First-principles data

ωB97X-D3(BJ) predicts that gaseous LaCl2(OiPr)⁺ (doublet, cation of: dichloro(isopropoxo)lanthanum) has a Hirshfeld charge on La of 1.12 e, a Hirshfeld (stockholder) charge of each Cl atom of -0.24 e, a Hirshfeld charge q(OiPr) of 0.36 e, a Hirshfeld spin population on the La atom of 0.01, a Hirshfeld spin population on each Cl atom of 0.01 and a spin population on the O-i-Pr fragment from Hirshfeld analysis of 0.97.

ωB97X-D3(BJ) gives gaseous La(OMe)3⁻ (doublet, anion of: trimethoxolanthanum) a Hirshfeld charge on La of 0.31 e, a stockholder (Hirshfeld) charge per MeO ligand of -0.44 e, a Hirshfeld spin population on the La atom of 0.95 and a Hirshfeld spin population per methoxide ligand of 0.02.

ωB97X-D3(BJ) gives gaseous LaCl2(NMe2) (name: dichloro(dimethylamido)lanthanum) a Hirshfeld charge on La of 0.94 e, a Hirshfeld (stockholder) charge of each Cl atom of -0.36 e and a NMe₂ fragment Hirshfeld charge of -0.21 e.

ωB97X-D3(BJ) gives gaseous LaS⁻ (singlet, anion of: lanthanum monosulfide) a Hirshfeld charge on La of -0.30 e and a Hirshfeld charge on S of -0.70 e.

ωB97X-D3(BJ) gives gaseous LaCl3(OH2) (name: aquatrichlorolanthanum) a Hirshfeld charge on La of 0.83 e, a least positive Hirshfeld partial charge among the chlorine atoms of -0.35 e, a Hirshfeld charge of the most positive chlorine atom of -0.34 e and a Hirshfeld charge on the aqua ligand of 0.23 e.

ωB97X-D3(BJ) predicts that gaseous LaHCl2⁺ (doublet, cation of: dichlorohydridolanthanum) has a Hirshfeld charge on La of 1.25 e, a Hirshfeld charge on H of 0.15 e, a Hirshfeld (stockholder) charge of each Cl atom of -0.20 e, a Hirshfeld spin population on the La atom of 0.16, a Hirshfeld spin population on the H atom of 0.84 and a Hirshfeld spin population on each Cl atom of 0.00.

ωB97X-D3(BJ) gives gaseous LaCl3(AsH3) (name: (arsine)trichlorolanthanum) a Hirshfeld charge on La of 0.75 e, a Hirshfeld (stockholder) charge of each Cl atom of -0.34 e and a Hirshfeld charge on the arsine ligand of 0.27 e.

ωB97X-D3(BJ) predicts that gaseous La(NH2)2 (name: diamidolanthanum) has a Hirshfeld charge on La of 0.59 e, a Hirshfeld q(NH2) per ligand of -0.29 e, a Hirshfeld spin population on the La atom of 0.97 and a Hirshfeld spin population on each NH2 ligand of 0.01.

ωB97X-D3(BJ) gives gaseous LaCl3(AsH3)⁻ (doublet, anion of: (arsine)trichlorolanthanum) a Hirshfeld charge on La of 0.25 e, a least positive Hirshfeld partial charge among the chlorine atoms of -0.43 e, a Hirshfeld charge of the most positive chlorine atom of -0.41 e, a Hirshfeld charge on the arsine ligand of 0.00 e, a Hirshfeld spin population on the La atom of 0.80 and a Hirshfeld spin population on each Cl atom of 0.01.

ωB97X-D3(BJ) predicts that gaseous La(SiH3)3⁻ (doublet, anion of: tris(silyl)lanthanum) has a Hirshfeld charge on La of 0.31 e, a least positive Hirshfeld charge on one silyl ligand of -0.44 e, a most positive Hirshfeld charge on one silyl ligand of -0.43 e, a Hirshfeld spin population on the La atom of 0.84, a lowest Hirshfeld spin population on one silyl ligand of 0.04 and a highest Hirshfeld spin population on one silyl ligand of 0.09.

ωB97X-D3(BJ) gives gaseous La(SH)2⁺ (singlet, cation of: bis(sulfanyl)lanthanum) a Hirshfeld charge on La of 1.25 e and a Hirshfeld charge on each SH ligand of -0.12 e.

ωB97X-D3(BJ) predicts that gaseous LaO(OH)⁺ (doublet, cation of: hydroxooxolanthanum) has a Hirshfeld charge on La of 1.49 e, a net Hirshfeld charge on the single-atom oxygen ligand of the central lanthanum of -0.28 e, a Hirshfeld charge on the OH ligand of -0.21 e, a Hirshfeld spin population on the La atom of 0.04, an unpaired spin population on the terminal O of the central La from Hirshfeld analysis of 0.94 and an OH ligand Hirshfeld spin population of 0.02.

ωB97X-D3(BJ) predicts that gaseous LaMe2(OH)⁺ (doublet, cation of: hydroxodimethyllanthanum) has a Hirshfeld charge on La of 1.22 e, a lowest sum of Hirshfeld atomic charges over one CH3 ligand of -0.22 e, a most positive methyl ligand charge (Hirshfeld) of 0.24 e, a Hirshfeld charge on the OH ligand of -0.24 e, a Hirshfeld spin population on the La atom of 0.14 and a lowest methyl ligand spin population (Hirshfeld) of 0.00.

ωB97X-D3(BJ) predicts that gaseous La(CF3)2 (name: bis(trifluoromethyl)lanthanum) (remark: the neutral has a lower form) has a Hirshfeld charge on La of 0.67 e, a Hirshfeld charge on each trifluoromethyl ligand of -0.33 e, a Hirshfeld spin population on the La atom of 0.95 and a Hirshfeld spin population on each trifluoromethyl ligand of 0.02.

ωB97X-D3(BJ) predicts that gaseous La(vinyl)Cl2⁻ (doublet, anion of: dichloro(vinyl)lanthanum) has a Hirshfeld charge on La of 0.26 e, a sum of Hirshfeld atomic charges over the vinyl group of -0.40 e, a Hirshfeld (stockholder) charge of each Cl atom of -0.43 e, a Hirshfeld spin population on the La atom of 0.90, a vinyl Hirshfeld spin population of 0.07 and a Hirshfeld spin population on each Cl atom of 0.01.